Compound & System & Theory & Result \\
\hline
first transition state in the aqueous oxidation of the Ge-Si bond of GeH(SiH3)(OH)-SiH3 (a cluster model of SiGe) by H2O2 with NH3 & 3 further explicit waters, etchant at 1 mol/L, its parts already together, multistep oxidation; at this point: Si-O forms and H transfer & ωB97M-V/SMD//B3LYP-D4 & Wiberg bond index of the Ge–Si bond to the leaving group 0.96; intrinsic atomic orbital (IAO) charge on the Ge center 0.46 e; partial charge on the leaving silicon from intrinsic atomic orbital analysis 0.46 e \\
the first transition state in the aqueous cleavage of the Ge-Si bond of GeH3-SiH3 (a cluster model of SiGe) by OH⁻ with N(CH3)4⁺ & 3 further explicit waters, etchant at 1 mol/L, its parts already together, direct path with no adduct; at this point: Ge-O forms and Ge-Si breaks & ωB97M-V/SMD//B3LYP-D4 & Wiberg bond index of the Ge–Si bond to the leaving group 0.33; intrinsic atomic orbital (IAO) charge on the Ge center 0.69 e; partial charge on the leaving silicon from intrinsic atomic orbital analysis -0.19 e; WBI(Ge–O, forming) 0.57 \\